DFT results

- As2 Br1 C1 Cl1 Sr2 (Cm), -0.5% [010] uniaxial strain: HSE longest center-to-vertex distance in the C coordination polyhedron 1.749 Å, mean lateral strain ε_lat 0.155 %
- LiFeO3 (R-3): M05-2X calculated energy gap 5.00 eV